GdCaLiS₃ [C2/m]; r²SCAN; volume: 21.6 Å³ per atom
CoInTiS3 [P21/m]; r²SCAN; electrons per atom (filled shells, Co 3d): 7.6; band centre from the valence band top (filled shells, Co 3d): -2.43 eV; electrons per atom (filled shells, In 5s): 1.7; band centre from the valence band top (filled shells, In 5s): -3.38 eV; electrons per atom (filled shells, In 5p): 1.1; electrons per atom (filled shells, Ti 3d): 2.7
TcPbO₄Cl [C2/m]; r2SCAN+rVV10; mean electron effective mass: 2.90 electron masses
PdSiF₆ [R3̄]; r²SCAN; mean Bader basin volume (Pd): 14.7 Å³; mean Bader basin volume (Si): 2.3 Å³; mean Bader basin volume (F): 12.7 Å³